Task: estimate the HSE06 result for a missing nitrogen atom with 2 added fluorine atoms near the interface of Si3N4 with the polar faces of GaN (1.4 Å into the amorphous Si3N4 from interface 2, the N face, (000-1), of GaN against Si3N4) (remark: one site in one model; not checked against measurements).
Answer: passivation reaction energy relative to F2 molecules, with the Fermi level at GaN midgap (negative if exothermic) -7.57 eV and passivation reaction energy (negative if exothermic) from 2 HF, releasing H2 (Fermi level at mid-gap of GaN) -1.76 eV

Q: What does HSE06 give for an O vacancy with added F near the interface of amorphous Al2O3 on β-Ga2O3(-201) (3.1 Å into the amorphous Al2O3 from interface 1) (remark: one site in one model; a lower structure may be missing; not checked against measurements)?
A: The passivation reaction energy (negative if exothermic) exchanging atoms with F2 molecules (Fermi level at mid-gap of β-Ga2O3) is -3.44 eV and the passivation reaction energy (negative if exothermic) from HF, releasing 1/2 H2 (Fermi level at mid-gap of β-Ga2O3) is -0.54 eV.

Q: What does HISS give for a Ge dangling bond (backed by three O) after F addition, near the GeO2/Ge(111) interface (5.9 Å into the amorphous GeO2 from interface 2) (remark: one site in one model; its depth differs with its charge; the site was built around H, so may be tight; a lower structure may be missing; not checked against measurements)?
A: The reaction energy ΔE for passivation with a reservoir of F2 molecules (Fermi level in the middle of the germanium band gap, negative when exothermic) is -4.74 eV and the energy change on passivation by HF, giving off 1/2 H2, with the Fermi level at the centre of the germanium band gap (negative if energy is released) is -1.70 eV.

Task: estimate the HISS result for an O vacancy with added 2 F near the interface of SiO2 on the polar faces of 4H-SiC (model 3) (0.8 Å into the amorphous SiO2 from interface 1, the Si face, (0001), of 4H-SiC against SiO2) (remark: one site in one model; not checked against measurements).
Answer: reaction energy ΔE for passivation with F2 molecules as the atom reservoir (ΔE < 0 if exothermic, EF at midgap in 4H-SiC) -8.84 eV and passivation reaction energy (negative if exothermic) from 2 HF, releasing H2 (Fermi level at mid-gap of 4H-SiC) -2.76 eV